formula  symmetry  method  single-crystal elastic constant C44 [GPa]  single-crystal elastic constant C55 [GPa]  single-crystal elastic constant C66 [GPa]
YSc2Au  Immm, #71  DFT-r2SCAN  32.0  45.2  46.6